Formula & System & Functional & Remark & Segregation energy from bulk Si [eV] & E$_{seg}$ (relative to bulk Er$_3$Si$_5$) [eV] \\
\hline
Si(111)/Er$_3$Si$_5$(0001) heterointerface with B atoms occupying Si sites & 0.65 x 10^14 cm^-2 & r2SCAN meta-GGA & another sort of site lies lower; the reference site may not be converged; an idealized interface; this method failed its lab check & -0.41 & -0.06 \\